When Zr4Rh4Bi3Sb [P-43m] is calculated with vdW-DF3-opt1, the E_mix (ref. ZrRhSb and ZrRhBi, both F4̄3m) is 1.443 meV/atom.